Computed values

| Compound | Space group | Functional | Remark | Result |
|---|---|---|---|---|
| FeZnF$_5$ | P2$_1$/c | r2SCAN+U | - | magnetic moment 0.0 μB per atom |
| Al$_3$Ba$_{10}$Ge$_7$ | P6$_3$/mcm | r2SCAN | metallic, and in good metals electrons carry most of the heat | bulk over shear modulus 1.71; longitudinal sound speed 3.44 km/s; transverse sound speed 1.97 km/s; mean sound speed 2.19 km/s; Debye temperature 201 K; minimum lattice thermal conductivity 0.39 W/(m K) |